* alpha-quartz silicon(IV) oxide [P3221, #154], (C_Si–C_Si) defect complex, charge +1, C1 symmetry, local vibrational mode: the 3rd highest of 5: HSE06 at r2SCAN's lattice (remark: its lab check passed, but had no case like this) wave number within the harmonic approximation 1545 cm^-1